Calculated properties

uncovered Mo(110) vs. NH2/NH-terminated amorphous Si3N4 (4.3 and 4.3 per nm² respectively), initial uptake of bis(acetylacetonato)dioxomolybdenum after the inhibitor bis(dimethylamino)dimethylsilane (100 Pa; a layer with a one-molecule gap in each cell wherever it stays), under 10 Pa of precursor by transition-state theory on rev-vdW-DF2//r2SCAN+rVV10 (no better than guessing on published processes) (remark: this method missed its lab check on sticking probabilities; first steps on ideal surfaces, not a film's selectivity; one patch of a glass that a learned potential made; the slab has a lower form; this approach missed its lab check on selectivity; uptake on Mo(110) may be too high; uptake on Si3N4 may be too low) → log10 of the uptake rate on Mo(110) over that on Si3N4 (150 °C) 3.0, log10 of the uptake rate on Mo(110) over that on Si3N4 (250 °C) 3.8, log10 of the uptake rate on Mo(110) over that on Si3N4 (350 °C) 4.2